Calculated properties

Task: estimate the r2SCAN meta-GGA result for CaYIrGa (space group Amm2).
Answer: electrons per atom (filled shells, Ga 4p) 2.6 and band centre from the Fermi level (filled shells, Ga 4p) -2.35 eV

Q: What does r2SCAN meta-GGA give for Pd15Sn4Sb (space group P4/mmm)?
A: The electrons per atom (filled shells, Sb 5s) is 1.6, the band centre from the Fermi level (filled shells, Sb 5s) is -10.13 eV, the electrons per atom (filled shells, Sb 5p) is 3.0 and the band centre from the Fermi level (filled shells, Sb 5p) is -5.15 eV.

Task: estimate the r2SCAN meta-GGA result for AlCuRuSc (space group #47).
Answer: electrons per atom (filled shells, Sc 3d) 1.9, band centre from the Fermi level (filled shells, Sc 3d) -2.58 eV, electrons per atom (filled shells, Ru 4d) 7.6, band centre from the Fermi level (filled shells, Ru 4d) -2.34 eV, electrons per atom (filled shells, Cu 3d) 9.7 and band centre from the Fermi level (filled shells, Cu 3d) -3.70 eV

Task: estimate the r2SCAN meta-GGA result for Al2Pd9Pt (space group #123).
Answer: electrons per atom (filled shells, Pd 4d) 9.3, band centre from the Fermi level (filled shells, Pd 4d) -2.80 eV, electrons per atom (filled shells, Pt 5d) 9.0, band centre from the Fermi level (filled shells, Pt 5d) -2.74 eV, electrons per atom (filled shells, Al 3p) 1.9 and band centre from the Fermi level (filled shells, Al 3p) -3.96 eV

Task: estimate the r2SCAN meta-GGA result for Ag4SF2 (space group P2/m).
Answer: electrons per atom (filled shells, Ag 4d) 9.8, band centre from the Fermi level (filled shells, Ag 4d) -3.69 eV, electrons per atom (filled shells, S 3p) 4.8, band centre from the Fermi level (filled shells, S 3p) -3.65 eV, electrons per atom (filled shells, F 2p) 5.7 and band centre from the Fermi level (filled shells, F 2p) -4.74 eV

Task: estimate the r2SCAN meta-GGA result for AgO4STl (space group #173).
Answer: electrons per atom (filled shells, S 3p) 1.2, band centre from the valence band top (filled shells, S 3p) -6.72 eV, electrons per atom (filled shells, O 2p) 4.9 and band centre from the valence band top (filled shells, O 2p) -3.48 eV

Task: estimate the r2SCAN meta-GGA result for ordered Nb3In0.75Ga0.25 (space group #47).
Answer: electrons per atom (filled shells, Nb 4d) 4.3, band centre from the Fermi level (filled shells, Nb 4d) -1.79 eV, electrons per atom (filled shells, In 5s) 1.0, band centre from the Fermi level (filled shells, In 5s) -6.51 eV, electrons per atom (filled shells, In 5p) 2.3 and band centre from the Fermi level (filled shells, In 5p) -2.61 eV

Q: What does r2SCAN+U give for FFeO3Te (space group #14)?
A: The electrons per atom (filled shells, Fe 3d) is 5.6, the band centre from the valence band top (filled shells, Fe 3d) is -5.75 eV, the electrons per atom (filled shells, Te 5s) is 1.4, the band centre from the valence band top (filled shells, Te 5s) is -7.67 eV, the electrons per atom (filled shells, Te 5p) is 1.8 and the band centre from the valence band top (filled shells, Te 5p) is -4.00 eV.

Task: estimate the r2SCAN meta-GGA result for AgCdCuSe4Si (space group #82).
Answer: electrons per atom (filled shells, Si 3p) 2.2, electrons per atom (filled shells, Se 4p) 4.8 and band centre from the valence band top (filled shells, Se 4p) -3.38 eV

Q: What does r2SCAN+rVV10 give for C13H14Br2 (space group #2)?
A: The electrons per atom (filled shells, C 2p) is 3.1, the electrons per atom (filled shells, H 1s) is 0.8, the band centre from the valence band top (filled shells, H 1s) is -5.60 eV, the electrons per atom (filled shells, Br 4p) is 5.1 and the band centre from the valence band top (filled shells, Br 4p) is -1.81 eV.

Task: estimate the r2SCAN meta-GGA result for Rh2Sb2TaY (space group #31).
Answer: electrons per atom (filled shells, Y 4d) 2.2, band centre from the valence band top (filled shells, Y 4d) -2.35 eV, electrons per atom (filled shells, Ta 5d) 3.8, band centre from the valence band top (filled shells, Ta 5d) -2.61 eV, electrons per atom (filled shells, Rh 4d) 8.4 and band centre from the valence band top (filled shells, Rh 4d) -2.93 eV

Task: estimate the r2SCAN meta-GGA result for O6Si2SnZn (space group #15).
Answer: electrons per atom (filled shells, Zn 3d) 9.9, band centre from the valence band top (filled shells, Zn 3d) -5.48 eV, electrons per atom (filled shells, Sn 5s) 1.6, band centre from the valence band top (filled shells, Sn 5s) -3.65 eV, electrons per atom (filled shells, Sn 5p) 1.1 and band centre from the valence band top (filled shells, Sn 5p) -3.60 eV